| Crystal | Space group | Functional | Result |
|---|---|---|---|
| orthorhombic Al₂La₃ | #71 | r2SCAN meta-GGA | interband ε2 (0.5 eV) 53; interband ε2 (0.75 eV) 42; interband ε2 (1 eV) 37; interband ε2 (1.25 eV) 36; interband ε2 (1.5 eV) 29; interband ε2 (2 eV) 24 |
| ScPtIn4 | Cmcm | r2SCAN meta-GGA | interband ε2 (3 eV) 17; interband ε2 (5 eV) 5.6 |